Calculated properties

DFT (r2SCAN) gives InTl4Y5 (space group No. 123) a 5s-projected electron count per In site in the occupied bands of 1.2, an indium 5s band centre (filled states only, Fermi level at zero) of -5.91 eV, a 5p-projected electron count per In site in the occupied bands of 2.2 and an indium 5p band centre (filled states only, Fermi level at zero) of -2.21 eV. DFT (r2SCAN) gives Ca3MgAg2 (space group P4/mmm) a 4d-projected electron count per Ag site in the occupied bands of 9.9 and a silver 4d band centre (filled states only, Fermi level at zero) of -4.97 eV. DFT (r2SCAN) gives In6Zr5Mg (space group No. 12) a 4d-projected electron count per Zr site in the occupied bands of 3.2, a zirconium 4d band centre (filled states only, Fermi level at zero) of -1.61 eV, a 5s-projected electron count per In site in the occupied bands of 1.1, an indium 5s band centre (filled states only, Fermi level at zero) of -6.11 eV, a 5p-projected electron count per In site in the occupied bands of 2.3 and an indium 5p band centre (filled states only, Fermi level at zero) of -2.84 eV. DFT (r2SCAN) gives Ti2Bi2O7 (space group No. 46) a 2p-projected electron count per O site in the occupied bands of 4.9 and an occupied O 2p band centre relative to the VBM of -2.56 eV. DFT (r2SCAN) gives AgPt3La2Ge4 (space group No. 115) a 5d-projected electron count per La site in the occupied bands of 2.2, a lanthanum 5d band centre (filled states only, Fermi level at zero) of -2.67 eV, a 4f-projected electron count per La site in the occupied bands of 0.2, a lanthanum 4f band centre (filled states only, Fermi level at zero) of -2.00 eV, a 5d-projected electron count per Pt site in the occupied bands of 8.9 and a platinum 5d band centre (filled states only, Fermi level at zero) of -3.86 eV. DFT (r2SCAN) predicts that RbAgSeO4 (space group P63) has a 4p-projected electron count per Rb site in the occupied bands of 6.0, an occupied Rb 4p band centre relative to the VBM of -9.00 eV, a 4d-projected electron count per Ag site in the occupied bands of 9.9, an occupied Ag 4d band centre relative to the VBM of -1.10 eV, a 4p-projected electron count per Se site in the occupied bands of 1.4 and an occupied Se 4p band centre relative to the VBM of -5.97 eV. r2SCAN+rVV10 gives CoPtSb6 (space group C2/m) a 5p-projected electron count per Sb site in the occupied bands of 3.3 and an antimony 5p band centre (filled states only, Fermi level at zero) of -3.90 eV. DFT (r2SCAN) predicts that Ga4Au2Y (space group No. 62) has a 4d-projected electron count per Y site in the occupied bands of 2.2, an yttrium 4d band centre (filled states only, Fermi level at zero) of -3.00 eV, a 5d-projected electron count per Au site in the occupied bands of 9.5, a gold 5d band centre (filled states only, Fermi level at zero) of -5.79 eV, a 4s-projected electron count per Ga site in the occupied bands of 1.2 and a gallium 4s band centre (filled states only, Fermi level at zero) of -6.72 eV. DFT (r2SCAN) gives ScCu2Zn2Ga2 (space group C2/m) a 3d-projected electron count per Sc site in the occupied bands of 2.0, a scandium 3d band centre (filled states only, Fermi level at zero) of -1.90 eV, a 3d-projected electron count per Cu site in the occupied bands of 9.8, a copper 3d band centre (filled states only, Fermi level at zero) of -3.40 eV, a 3d-projected electron count per Zn site in the occupied bands of 9.9 and a zinc 3d band centre (filled states only, Fermi level at zero) of -7.79 eV. DFT (r2SCAN) gives GaNi4La2Sb3 (space group No. 115) a 4s-projected electron count per Ga site in the occupied bands of 1.3, a gallium 4s band centre (filled states only, Fermi level at zero) of -6.39 eV, a 4p-projected electron count per Ga site in the occupied bands of 2.2, a gallium 4p band centre (filled states only, Fermi level at zero) of -2.97 eV, a 5s-projected electron count per Sb site in the occupied bands of 1.5 and an antimony 5s band centre (filled states only, Fermi level at zero) of -10.15 eV. DFT (r2SCAN) gives Al2InSc2 (space group No. 127) a 3p-projected electron count per Al site in the occupied bands of 2.4 and an aluminum 3p band centre (filled states only, Fermi level at zero) of -2.65 eV. DFT (r2SCAN) gives Ag2Pt7La3 (space group No. 166) a 4d-projected electron count per Ag site in the occupied bands of 9.7 and a silver 4d band centre (filled states only, Fermi level at zero) of -5.16 eV. DFT (r2SCAN) gives Ca5Ge3H (space group No. 140) a 4s-projected electron count per Ge site in the occupied bands of 1.7, a germanium 4s band centre (filled states only, Fermi level at zero) of -7.61 eV, a 4p-projected electron count per Ge site in the occupied bands of 4.1, a germanium 4p band centre (filled states only, Fermi level at zero) of -1.34 eV, a 1s-projected electron count per H site in the occupied bands of 1.6 and a hydrogen 1s band centre (filled states only, Fermi level at zero) of -4.00 eV. DFT (r2SCAN) predicts that ZnNi4La2As3 (space group No. 115) has a 3d-projected electron count per Zn site in the occupied bands of 10, a zinc 3d band centre (filled states only, Fermi level at zero) of -7.60 eV, a 4s-projected electron count per As site in the occupied bands of 1.5, an arsenic 4s band centre (filled states only, Fermi level at zero) of -11.76 eV, a 4p-projected electron count per As site in the occupied bands of 3.8 and an arsenic 4p band centre (filled states only, Fermi level at zero) of -4.04 eV. DFT (r2SCAN) predicts that Ti6RhN4 (space group No. 63) has a 4d-projected electron count per Rh site in the occupied bands of 8.3, a rhodium 4d band centre (filled states only, Fermi level at zero) of -3.38 eV, a 3d-projected electron count per Ti site in the occupied bands of 2.6, a titanium 3d band centre (filled states only, Fermi level at zero) of -3.05 eV, a 2p-projected electron count per N site in the occupied bands of 4.2 and a nitrogen 2p band centre (filled states only, Fermi level at zero) of -5.45 eV. r2SCAN+rVV10 gives TaBS (space group No. 166) a 5d-projected electron count per Ta site in the occupied bands of 3.9, a 2p-projected electron count per B site in the occupied bands of 2.5, a 3p-projected electron count per S site in the occupied bands of 4.3 and a sulfur 3p band centre (filled states only, Fermi level at zero) of -3.78 eV. r2SCAN+rVV10 predicts that SnAg3Ba2Sb4 (space group No. 115) has a 5p-projected electron count per Sn site in the occupied bands of 2.6, a 5s-projected electron count per Sb site in the occupied bands of 1.8, an antimony 5s band centre (filled states only, Fermi level at zero) of -9.46 eV, a 5p-projected electron count per Sb site in the occupied bands of 4.0 and an antimony 5p band centre (filled states only, Fermi level at zero) of -2.89 eV. r2SCAN+rVV10 predicts that C13H14FNO2S2Si (space group No. 2) has a 2p-projected electron count per N site in the occupied bands of 3.5, an occupied N 2p band centre relative to the VBM of -3.66 eV, a 1s-projected electron count per H site in the occupied bands of 0.7, an occupied H 1s band centre relative to the VBM of -5.16 eV, a 3p-projected electron count per Si site in the occupied bands of 1.9 and an occupied Si 3p band centre relative to the VBM of -4.01 eV. DFT (r2SCAN) gives SrGaSn (space group P63/mmc) a 5p-projected electron count per Sn site in the occupied bands of 3.3 and a tin 5p band centre (filled states only, Fermi level at zero) of -2.57 eV. DFT (r2SCAN) gives Ni12Mn3Sb (space group No. 123) a 3d-projected electron count per Mn site in the occupied bands of 5.7, a manganese 3d band centre (filled states only, Fermi level at zero) of -2.59 eV, a 3d-projected electron count per Ni site in the occupied bands of 8.8, a nickel 3d band centre (filled states only, Fermi level at zero) of -2.12 eV, a 5s-projected electron count per Sb site in the occupied bands of 1.6 and an antimony 5s band centre (filled states only, Fermi level at zero) of -10.99 eV. DFT (r2SCAN) predicts that ScBiS2 (space group No. 166) has a 6s-projected electron count per Bi site in the occupied bands of 2.0, a bismuth 6s band centre (filled states only, Fermi level at zero) of -10.91 eV, a 6p-projected electron count per Bi site in the occupied bands of 2.7, a bismuth 6p band centre (filled states only, Fermi level at zero) of -2.89 eV, a 3d-projected electron count per Sc site in the occupied bands of 1.6 and a 3p-projected electron count per S site in the occupied bands of 4.8. DFT (r2SCAN) gives Al2MgO4 (space group No. 160) a 3p-projected electron count per Al site in the occupied bands of 0.7, an occupied Al 3p band centre relative to the VBM of -3.80 eV, a 2p-projected electron count per O site in the occupied bands of 5.3 and an occupied O 2p band centre relative to the VBM of -2.66 eV. DFT (r2SCAN) gives BaYSn2 (space group P4/mmm) a 5p-projected electron count per Ba site in the occupied bands of 6.0, a barium 5p band centre (filled states only, Fermi level at zero) of -14.43 eV, a 4d-projected electron count per Y site in the occupied bands of 2.1, an yttrium 4d band centre (filled states only, Fermi level at zero) of -2.28 eV, a 5s-projected electron count per Sn site in the occupied bands of 1.5 and a tin 5s band centre (filled states only, Fermi level at zero) of -7.23 eV. DFT (r2SCAN) predicts that AgCe2LiO2Te2 (space group No. 115) has a 4d-projected electron count per Ag site in the occupied bands of 9.9, an occupied Ag 4d band centre relative to the VBM of -5.16 eV, a 5d-projected electron count per Ce site in the occupied bands of 1.3, an occupied Ce 5d band centre relative to the VBM of -4.70 eV, a 4f-projected electron count per Ce site in the occupied bands of 1.2 and an occupied Ce 4f band centre relative to the VBM of -0.45 eV. r2SCAN+U predicts that BiMnO(PO4) (space group P21/c) has a 3p-projected electron count per P site in the occupied bands of 1.0, an occupied P 3p band centre relative to the VBM of -6.37 eV, a 2p-projected electron count per O site in the occupied bands of 5.1 and an occupied O 2p band centre relative to the VBM of -3.97 eV. DFT (r2SCAN) gives MgTaCoRu (space group F-43m) a 5d-projected electron count per Ta site in the occupied bands of 4.0, a tantalum 5d band centre (filled states only, Fermi level at zero) of -2.82 eV, a 3d-projected electron count per Co site in the occupied bands of 7.9, a cobalt 3d band centre (filled states only, Fermi level at zero) of -1.86 eV, a 4d-projected electron count per Ru site in the occupied bands of 7.6 and a ruthenium 4d band centre (filled states only, Fermi level at zero) of -2.62 eV. DFT (r2SCAN) gives ZrU2Li6N6 (space group No. 162) a 6d-projected electron count per U site in the occupied bands of 1.9, a uranium 6d band centre (filled states only, Fermi level at zero) of -4.74 eV, a 5f-projected electron count per U site in the occupied bands of 2.8, a uranium 5f band centre (filled states only, Fermi level at zero) of -1.73 eV, a 4d-projected electron count per Zr site in the occupied bands of 2.2 and a zirconium 4d band centre (filled states only, Fermi level at zero) of -4.45 eV. r2SCAN+rVV10 predicts that NpPb2Tl3Te6 (space group No. 12) has a 6d-projected electron count per Np site in the occupied bands of 2.4, a 5f-projected electron count per Np site in the occupied bands of 4.0, a neptunium 5f band centre (filled states only, Fermi level at zero) of -1.05 eV, a 5s-projected electron count per Te site in the occupied bands of 1.7, a tellurium 5s band centre (filled states only, Fermi level at zero) of -10.45 eV and a 5p-projected electron count per Te site in the occupied bands of 4.3. DFT (r2SCAN) predicts that Ru2Pr2O7 pyrochlore has a 5d-projected electron count per Pr site in the occupied bands of 1.2, an occupied Pr 5d band centre relative to the VBM of -4.52 eV, a 4d-projected electron count per Ru site in the occupied bands of 5.9, an occupied Ru 4d band centre relative to the VBM of -3.48 eV, a 2p-projected electron count per O site in the occupied bands of 4.9 and an occupied O 2p band centre relative to the VBM of -4.09 eV. DFT (r2SCAN) predicts that Pt3Ni3Mo (space group No. 176) has a 4d-projected electron count per Mo site in the occupied bands of 5.2, a molybdenum 4d band centre (filled states only, Fermi level at zero) of -3.52 eV, a 3d-projected electron count per Ni site in the occupied bands of 8.8, a nickel 3d band centre (filled states only, Fermi level at zero) of -1.87 eV, a 5d-projected electron count per Pt site in the occupied bands of 8.9 and a platinum 5d band centre (filled states only, Fermi level at zero) of -4.01 eV. DFT (r2SCAN) gives HfZrCu6 (space group Pmm2) a 5d-projected electron count per Hf site in the occupied bands of 3.4, a hafnium 5d band centre (filled states only, Fermi level at zero) of -2.70 eV, a 4d-projected electron count per Zr site in the occupied bands of 3.4, a zirconium 4d band centre (filled states only, Fermi level at zero) of -2.55 eV, a 3d-projected electron count per Cu site in the occupied bands of 9.7 and a copper 3d band centre (filled states only, Fermi level at zero) of -3.39 eV. DFT (r2SCAN) predicts that NbV2Ga4 (space group I4/mmm) has a 4d-projected electron count per Nb site in the occupied bands of 4.4, a niobium 4d band centre (filled states only, Fermi level at zero) of -1.97 eV, a 3d-projected electron count per V site in the occupied bands of 4.0, a vanadium 3d band centre (filled states only, Fermi level at zero) of -1.96 eV, a 4s-projected electron count per Ga site in the occupied bands of 1.0 and a gallium 4s band centre (filled states only, Fermi level at zero) of -7.49 eV.